DFT results

hybrid DFT (HSE06) predicts that a (0001) slab of Ni3AuBi8 (#148) (d_slab = 3.7 Å) has a vacuum work function of 3.90 eV.
hybrid DFT (HSE06) gives a thin (100)-oriented layer of Mg2ScSn3 (approximately 9 Å in thickness, {110}-oriented in the parent tetragonal frame, zinc in place of the outermost magnesium) a vacuum work function of 4.08 eV.
PBEsol+U predicts that Fe substituting for Pt in a sheet of PtS2 (25% Fe) has a vacuum work function of 5.68 eV.
DFT (PBEsol) predicts that the (110) surface of ZrAuIn (F-43m) (6.8 Å film) has a vacuum work function of 4.18 eV.
WC+SOC gives a (11-20) slab of HfTe (#187) (d_slab = 9.2 Å) a vacuum work function of 3.73 eV.
DFT (PBEsol) predicts that a (10-11) slab of MgPd6Ga8 (#148) (d_slab = 11.8 Å) has a vacuum work function of 4.53 eV.
DFT (PBEsol) predicts that a (010) slab of titanium monosilicide (TiSi) (#65) (d_slab = 12.4 Å) has a vacuum work function of 3.64 eV.
rev-vdW-DF2 gives a (001) slab of Au6In3Sb2 (#14) (d_slab = 9.8 Å) (remark: doubtful: the cells may differ in a second way, such as a distortion that only some of them made, so their differences needn't come from the stated change) a vacuum work function of 4.60 eV.